{"formula": "SnO", "sg": "Cmc21, #36", "case": "at 6 GPa", "xc": "PBE+D3(BJ)", "maximum first-shell bond length around oxygen [Å]": 2.398, "relative change in volume ΔV/V_0 [%]": -11.76}